DFT results

[r²SCAN] low-density a-InGaZnO4 model with ρ = 5.24 g·cm⁻³, O atom (bonded to 1 In, 1 Ga and 1 Zn; 3.88 Å from the defect) at interstitial H (charge -1; as a hydroxyl; nearest metals In at 2.6 Å, Zn at 2.6 Å, Ga at 3.0 Å, Ga at 3.0 Å and Ga at 3.1 Å) (remark: not checked against measurements; a learned potential made the glass; metals trap two of the electrons, and in HSE06 such forms are almost never as stable as charge +1; without the cell's charged background, about 0.2 eV higher per unit of positive charge; with the core hole its sign may differ): initial-state O 1s binding-energy shift (relative to its element's mean in the defect-free film) = -0.79 eV, initial-state O 1s binding-energy shift (relative to the same atom without the defect) = 0.01 eV